Formula & System & Method & Remark & Result \\
\hline
polar o-Hf$_{0.5}$Zr$_{0.5}$O$_2$ with 6.25% of the cations replaced by Ce & (001) film with ε$_{xx}$ = ε$_{yy}$ = 0% in the film plane, one quasirandom Hf$_{15}$Zr$_{15}$Ce$_2$O$_{64}$ supercell, monodomain, index 1 for the long axis, index 3 for the polarization direction relative to fluorite & DFT-PBEsol & not checked against measurements & elastic constant C11 365 GPa; elastic constant C22 380 GPa; elastic constant C33 370 GPa; elastic constant C23 131 GPa; elastic constant C13 117 GPa; elastic constant C12 149 GPa \\
wz-Al$_{0.67}$Sc$_{0.33}$N with a cation-site La concentration of 16.7% & (0001) film, -2% epitaxial strain, one Al$_{24}$Sc$_{16}$La$_8$N$_{48}$ SQS supercell, single-domain state & DFT-r2SCAN & not checked against measurements & elastic constant C11 213 GPa; elastic constant C12 129 GPa; elastic constant C13 117 GPa; elastic constant C33 223 GPa; elastic constant C44 60 GPa \\
polar orthorhombic (Pca21) ZrO2 with Y on 12.5% of the cation sites and compensating vacancies on 3.12% of the O sites & (111) film at 0% biaxial strain, one quasi-random Zr28Y4O62 cell, single domain, axis 1 the long one and 3 along the polarization as counted from fluorite & DFT-r2SCAN & not checked against measurements; a more distorted form of the stress-free polar phase is lower & elastic constant C11 325 GPa; elastic constant C22 361 GPa; elastic constant C33 374 GPa; elastic constant C23 129 GPa; elastic constant C13 108 GPa; elastic constant C12 133 GPa \\
wz-ZnS with a cation-site Ca concentration of 16.7% & no applied stress, one SQS realization with cell contents Zn$_{40}$Ca$_8$S$_{48}$, uniformly poled (one domain) & DFT (LDA) & not checked against measurements & elastic constant C11 96 GPa; elastic constant C12 55 GPa; elastic constant C13 47 GPa; elastic constant C33 80 GPa; elastic constant C44 21 GPa \\
wurtzite ZnO with Na on 4.17% of the cation sites and compensating vacancies on 2.08% of the O sites & no applied stress, one SQS realization with cell contents Zn$_{46}$Na$_2$O$_{47}$, uniformly poled (one domain) & DFT-HSE06 & not checked against measurements & elastic constant C11 195 GPa; elastic constant C12 111 GPa; elastic constant C13 96 GPa; elastic constant C33 193 GPa; elastic constant C44 39 GPa \\
wurtzite AlN alloyed with Ca and Ti at 16.7% and 16.7% of the cation sites, respectively & (0001) film, +3% epitaxial strain, one Al$_{32}$Ca$_8$Ti$_8$N$_{48}$ SQS supercell, single-domain state & DFT-r2SCAN & not checked against measurements & elastic constant C11 255 GPa; elastic constant C12 105 GPa; elastic constant C13 104 GPa; elastic constant C33 188 GPa; elastic constant C44 99 GPa \\
aluminum-doped HfO$_2$ in the polar Pca2_1 phase, Al on 6.25% of cation sites with compensating V_O on 1.56% of O sites & (001) film with ε$_{xx}$ = ε$_{yy}$ = +1% in the film plane, one quasirandom Hf$_{30}$Al$_2$O$_{63}$ supercell, monodomain, index 1 for the long axis, index 3 for the polarization direction relative to fluorite & DFT (LDA) & not checked against measurements & elastic constant C11 323 GPa; elastic constant C22 387 GPa; elastic constant C33 388 GPa; elastic constant C23 129 GPa; elastic constant C13 102 GPa; elastic constant C12 117 GPa \\
wz-Al$_{0.83}$Sc$_{0.17}$N with a cation-site Lu concentration of 16.7% & no applied stress, one SQS realization with cell contents Al$_{32}$Sc$_8$Lu$_8$N$_{48}$, uniformly poled (one domain) & DFT-r2SCAN & not checked against measurements & elastic constant C11 293 GPa; elastic constant C12 142 GPa; elastic constant C13 127 GPa; elastic constant C33 225 GPa; elastic constant C44 96 GPa \\